First-principles data

monoclinic hafnium dioxide in P2_1/c, #14, F-Sr pair (FO–SrHf), charge 0, spin 1/2, on the O site with 3 Hf at a mean 2.08 Å, about C1 symmetry by DD-PBE0 on HSE06 geometries (remark: this charge is never the stable one) => sum of F atomic spin populations 0.00 electrons, sum of Hf atomic spin populations -0.03 electrons, sum of O atomic spin populations 1.01 electrons, sum of Sr atomic spin populations 0.02 electrons